DFT results

With ωB97X-D3(BJ), we obtain for gaseous SbMe2(iPr)⁺ (doublet, cation of: isopropyldimethylantimony) a shortest center-to-ligand Sb-C distance of 2.104 Å, a center-to-ligand d_max(Sb–C) of 2.142 Å, a narrowest C–Sb–C angle of 106 degrees and a largest C–Sb–C bond angle of 110 degrees.